Computed values

## La4In3GaO12 (space group P-1)
r2SCAN meta-GGA results
formation energy referenced to the Pnma phases of LaInO3 and LaGaO3: 17.01 meV per atom

## La4InGa3O12 (space group P-1)
TM results
remark: doubtful: it includes the strain energy of another functional's geometry
formation energy referenced to the Pnma phases of LaInO3 and LaGaO3: 17.23 meV per atom